DFT results

According to r2SCAN, H_i in Re4Si5Ti in #65 has a relaxation volume Ω_rel of an interstitial hydrogen atom of 4.2 Å3 and a M_tot(host cell + one H atom) − M_tot(host cell) of 0.73 μ_B.